Computed values

* orthorhombic PbBe4SSe4 (Imm2, #44): PET-MAD-S 1.6 (machine-learned potential) (remark: without LO-TO splitting) highest Γ-point phonon frequency 589 cm⁻¹
* rhombohedral Mg2BiCl (R3m, #160): DFT (PBEsol) (remark: without LO-TO splitting) highest Γ-point phonon frequency 255 cm⁻¹
* trigonal InGa3Te4 (P3m1, #156): PET-MAD-S 1.6+D3(BJ) (machine-learned potential) (remark: without LO-TO splitting) highest Γ-point phonon frequency 291 cm⁻¹
* 1T-TiTe2, (0001) in-plane biaxial strain of -2.4%: rev-vdW-DF2 (remark: without LO-TO splitting) highest Γ-point phonon frequency 277 cm⁻¹
* B2 AuZn (Pm-3m, #221), under an applied pressure of 4 GPa: PET-OMat-S (machine-learned potential) (remark: without LO-TO splitting) highest Γ-point phonon frequency 144 cm⁻¹
* orthorhombic CdHg3SeTe3 (Pmm2, #25): Stillinger-Weber (force field) (remark: without LO-TO splitting) highest Γ-point phonon frequency 228 cm⁻¹
* monoclinic Hf2Ta3C5 (C2/m, #12): PET-MAD-S 1.6 (machine-learned potential) (remark: without LO-TO splitting) highest Γ-point phonon frequency 613 cm⁻¹
* tetragonal Y2PtZn (P4/mmm, #123), (001) in-plane biaxial strain of +0.5%: DFT (PBEsol) (remark: without LO-TO splitting) highest Γ-point phonon frequency 189 cm⁻¹